At the r2SCAN level, the 193Ir Mössbauer spectrum of Sr7CaIr2O12 (space group R32) shows a quadrupole splitting (Ir) of -4.61 mm/s, a field gradient Vzz (Ir) of -28.7 ×10²¹ V/m² and a field gradient's asymmetry (Ir) of 0.50.